Simulation summary

With r2SCAN+U, we obtain for CoFe₃Rh₈O₁₆ in No. 115 an E_f of -1.14 eV atom⁻¹.